Calculated properties

DFT (PBEsol) predicts that LaZn₂GaGe (Imm2, no. 44) (remark: without LO-TO splitting) has an ω_max(Γ) of 239 1/cm.